Simulation summary

[r²SCAN+rVV10 + harmonic transition-state theory on rescaled rev-vdW-DF2 geometries and vibrations] out-diffusion of F at the C54-TiSi2(131) surface terminated by both Si and Ti, axes a < b < c, the most weakly bound atom of an adsorbed layer of 5.4 F atoms/nm² (4 per cell), with the others left on the surface, from its most stable site up to 2.15 Å deep to that on the surface (remark: not checked against measurements; the saddle leads to a state with a displaced host atom): log₁₀(k/s⁻¹) at 200 °C = 10.6, log₁₀(k/s⁻¹) at 300 °C = 10.9, log₁₀(k/s⁻¹) at 400 °C = 11.2
[r2SCAN] C (Fd-3m), interstitial Li at the 90° Shockley partial, Burgers vector 1/6⟨112⟩, line along ⟨110⟩, glide plane (111), core structure: glide set, with the double-period reconstruction, one defect per 10.1 Å of line (remark: this method missed its lab check in Si): E_b to the dislocation (E_b > 0 attractive), E_F − E_VBM = 0.01 eV = 2.44 eV, E_b to the dislocation (E_b > 0 attractive), E_F − E_VBM = 3.88 eV = 4.29 eV
[r²SCAN+rVV10 with HSE06 band edges] Ge4SSe3 (P-1, triclinic), Zn_Ge center, an ordered alloy, on the 2i site with 1 S + 2 Se neighbours at a mean 2.53 Å (remark: a charge may not be stable): charge-state transition level (-2/0) referenced to the VBM = 1.17 eV, charge-state transition level (-2/0) under the CBM = 0.28 eV
[r2SCAN] zinc-blende gallium antimonide (F-43m, cubic), Ga_Sb center, in its lowest form at each charge (remark: not checked against measurements): Ω_rel for q = -2 with E_F at the valence-band maximum = -9.4 Å3, relaxation volume for q = -2, E_F at the CBM = -54.6 Å3, gradient of formation energy against tensile biaxial strain, (001) plane, charge -2, p-type limit (E_F at VBM) = 36 meV/%, strain derivative of the defect formation energy under uniaxial tension along [110], charge state -2, Fermi level at the VBM = 18 meV/%
[PBEsol + Landauer transport] Mg at the Σ7(321)[-111] symmetric tilt GB in fcc Cu, substituting for Cu, 1.05 solute atoms per nm² (remark: the same calculation in r2SCAN missed its lab check on pure metals' clean boundaries; may not be converged): excess specific resistance relative to the clean boundary = -0.015 fΩ m², resistance-area product = 0.140 fΩ m², 1 − T̄ (T̄ = mean electron transmission probability) = 13.8 %, Landauer conductance divided by cross-sectional area = 0.9875 ×10¹⁵ S/m²
[HSE06] alpha-alumina, nearest-neighbor V_O–Zn_Al pair, charge 0, spin 1/2, about C1 symmetry, nucleus: Al with 5 O at 1.79 to 1.98 Å, 2.79 Å from the atom with the most spin (remark: the isotropic part lacks core polarization): ²⁷Al isotropic hyperfine coupling constant = 22.7 MHz, axial part b of the aluminum-27 hyperfine interaction (A∥ = A_iso + 2b) = 4.96 MHz
[r²SCAN+rVV10] bare Mo(110) surface, band of the symmetric Mo-N stretch of NH2 bonded to two Mo (one mode per cell) at the reacting site before the step NH2* → NH* + H* (earlier: NH2 is adsorbed alone), 1.1 nm² cell (remark: not checked against measurements): integrated IR absorption intensity per cell, polarised along the surface normal = 0.8 km/mol
[r2SCAN] amorphous In2O3, O atom (bonded to 3 In; 3.19 Å from the defect) at interstitial H (charge -1; as H on metal; nearest metals In at 1.7 Å, In at 3.1 Å, In at 3.1 Å, In at 3.2 Å and In at 3.5 Å) (remark: not checked against measurements; a learned potential made the glass; usually not the lowest form at this charge; includes a lasting rearrangement of the glass; without the cell's charged background, about 0.2 eV higher per unit of positive charge; with the core hole its sign may differ): initial-state O 1s binding energy relative to the average for oxygen in the defect-free film = -0.27 eV, O 1s binding energy shift without final-state effects, relative to the same atom in the absence of the defect = -0.03 eV
[PBEsol] α-cristobalite SiO2(101) with 4.9 single silanols per nm², band of the O-C stretch of CH3 bonded to O (mixed with the Si-O stretch of O bonded to C and Si; 3 modes per cell) at the reacting site after the step O-H* + Si(nPr)(OMe)3 → O-Si(OMe)3* + C3H8, 1.6 nm² cell (remark: not checked against measurements; the product may have lower forms): integrated IR absorption intensity per cell, polarised along the surface normal = 200 km/mol
[r²SCAN+rVV10 with HSE06 band edges] Al4AsSb3 (P-43m, cubic), Au_Al center, an ordered alloy, in the growth that favours it most, with chemical potentials relative to the elements of -0.42 eV for Au and -0.48 eV for Al (remark: not checked against measurements): charge-state 0 formation energy (E_F at the VB maximum) = 2.03 eV, charge-state -1 formation energy (E_F at the VB maximum) = 2.57 eV, charge-state -2 formation energy (E_F at the VB maximum) = 3.59 eV, formation energy with the Fermi level at midgap = 1.86 eV
[HSE06 ΔSCF] orthorhombic Hf0.5Zr0.5O2(100) on amorphous SiO2, Si atom (bonded to 3 O at 1.62 to 2.17 Å and 1 H at 1.64 Å; bonded to the added H; 0.2 Å into the amorphous SiO2 from the interface) at an O vacancy with added 2 H (charge -2; 0.1 Å into the amorphous SiO2 from the interface) in a stack (remark: atoms' shifts narrowly missed their lab check; one small model of the interface; the alloy is an ordered stand-in; the frozen core made Si's shifts 12% too large in test molecules): Si 2p BE shift (reference: mean peak position inside the amorphous SiO2, defect absent) = -2.48 eV
[rev-vdW-DF2//r²SCAN+rVV10] H-covered NbN(100) at a coverage of 10.3 H atoms/nm², starting from the clean surface, removal of one surface atom as NbH(g), 0.78 nm² cell (remark: not checked against measurements; a rebuilt layer, which a real surface needn't reach; an upper bound): lowest removal energy found among the sites, with any ligands supplied by the surface = 8.41 eV
[r²SCAN on r²SCAN+rVV10 geometries] hydroxylated anatase TiO2 (001) facet with 4.7 singly coordinated OH groups per nm², C atom (bonded to 3 H and C) of intact adsorbed EtOH, coverage 0.78 per nm² (remark: the real surface's full reconstruction is left out): initial-state Bader charge of C (no core hole) = 0.07 e, Q_Bader of C (final state, incl. core-hole charge) = -1.10 e, core-hole-induced increase in the adsorbate's Bader electron count (overestimates CT) = 0.09
[r2SCAN] wurtzite GaN (P63mc), Mg on Ga's site next to interstitial Be, charge +1, Cs symmetry, local vibrational mode: the 2nd highest of 8: harm. freq. = 808 cm-1
[r2SCAN] amorphous indium gallium oxide with an atomic In:Ga ratio of 2:1, O atom (bonded to 3 In and 1 Ga; 3.54 Å from the defect) at interstitial H (charge -1; as a hydroxyl; nearest metals Ga at 2.4 Å, In at 2.5 Å, In at 2.6 Å, In at 2.6 Å and In at 2.9 Å) (remark: such values missed their lab check; a learned potential made the glass; it may ionize in a larger cell; metals trap two of the electrons, and in HSE06 such forms are almost never as stable as charge +1): C_Q (e²qQ/h) of ¹⁷O = 3.14 MHz, asymmetry parameter of the nuclear quadrupole interaction = 0.55
[transition-state theory on RPBE//r²SCAN+rVV10] Si(110), with one H on each top Si atom, etch step (*Si)(*SiH)2Si(CH3) + H2O(g) → (*Si)(*SiH)Si(CH3)(OH) + *SiH2 (H2O breaking the Si-Si chain bond), 1.25 nm² cell (remark: r2SCAN+rVV10 missed its lab check on barriers): decadic logarithm of the barrier-crossing frequency per vacant site in s⁻¹ from the gas at 1 Torr and 25 °C = -42.5, decadic logarithm of the barrier-crossing frequency per vacant site in s⁻¹ from the gas at 1 Torr and 250 °C = -23.5, decadic logarithm of the barrier-crossing frequency per vacant site in s⁻¹ from the gas at 1 Torr and 600 °C = -13.2
[LAK on r²SCAN geometries] amorphous Ga2O3, O atom (bonded to 3 Ga at 1.83 to 1.91 Å) (the highest in coupling of 5 such), defect-free, quenched sample 5 (remark: such values missed their lab check; a learned potential made the glass): C_Q (e²qQ/h) of ¹⁷O = 6.06 MHz
[HSE06 ΔSCF on r²SCAN+rVV10 geometries] clean (10-10)-oriented AlN surface, O atom (in C12H10Co2O6; bonded to C; 4.1 Å above the adsorbate-free surface's top heavy atom) of reacted dicobalt hexacarbonyl tert-butylacetylene (rearranged), coverage 0.59 per nm² (remark: not checked against measurements; other products may be lower; less sure, as electrons probably drifted into a level that the hole pulls down): core-level O 1s binding-energy shift (relative to O bonded to C in gaseous CCTBA) = -0.31 eV
[r2SCAN] amorphous Ga-Zn oxide (Ga:Zn = 1:1), O atom (of a hydroxyl; neighbours Ga at 1.93 Å (which has 5 O), Zn at 2.04 Å (5 O); H at 0.984 Å; 0.98 Å from the defect) at interstitial H (charge -1; as a hydroxyl; nearest metals Zn at 2.6 Å, Ga at 2.6 Å, Zn at 2.7 Å, Zn at 2.8 Å and Ga at 2.9 Å) (remark: not checked against measurements; a learned potential made the glass; metals trap two of the electrons; without the cell's charged background, about 0.2 eV higher per unit of positive charge; with the core hole its sign may differ): initial-state O 1s binding energy relative to the average for oxygen in the defect-free film = -0.35 eV, O 1s binding energy shift without final-state effects, relative to the same atom in the absence of the defect = -0.63 eV
[r2SCAN] niobium disilicide (P6222, hexagonal), Ir diffusion by exchange with a vacancy, on Si's site, paired with a vacancy of Si (remark: not checked against measurements; activation energies built on it missed their lab check): activation energy for migration in the [001] direction = 1.25 eV, upper bound on the migration barrier for three-dimensional diffusion = 1.41 eV, E_saddle,max (solute hops) − E_min (solute–vacancy pair) = 1.25 eV
[r²SCAN+rVV10] a-Zn2SiO4, reaction Si-O + NH3 → Si-NH2 + H-O of one molecule with one Si-O bond, at one 1.61 Å bond picked as typical, with the attacked Si bonded to 4 O, and the leaving O to 1 Si and 2 Zn at angles of 108° and 143° to the bond, before the molecule comes (remark: a learned potential made the glass): q_Bader(attacked Si) = 3.22 e, partial charge (Bader) on the leaving O = -1.48 e
[PBEsol on HSE06 geometries] monoclinic zirconia (P21/c, monoclinic), nearest-neighbor Sc_Zr–Cl_O pair, charge -1, spin 1/2, on the O site with 3 Zr at a mean 2.09 Å, about C1 symmetry, nucleus: Zr with 7 O at 2.07 to 2.28 Å, 3.14 Å from the atom with the most spin (remark: hardly checked against measurements for such a metal; much of the isotropic part may be the PAW potential's error; the isotropic part is numerically unsure by about 3 MHz; the orbital term is left out, and may be large; the isotropic part lacks core polarization): ⁹¹Zr isotropic hyperfine coupling constant = 20.1 MHz
[ωB97M-V/SMD//B3LYP-D4] the intermediate in the aqueous cleavage of the Si-N bond of SiF3-NHSi(CH3)3 (a cluster model of SiCN) by HF with H3O⁺, 3 further explicit waters, etchant at 1 mol/L, its parts already together, associative path; at this point: adduct: Wiberg bond index (WBI) for the Si-N bond to the departing group = 0.51, IAO-derived charge of the silicon center = 2.06 e, IAO atomic charge on the departing N atom = -0.94 e
[rev-vdW-DF2] diffusion of the interstitial H along the coincidence interface of Pnma NiSi(010) with two sheets of graphene, matched at 4:21 surface cells, rotated by 12.6°, graphene strained by 2.4% and 1% (remark: the same calculation in r2SCAN missed its lab check; an idealized interface): point-defect segregation energy from bulk NiSi (negative if exothermic) = -1.47 eV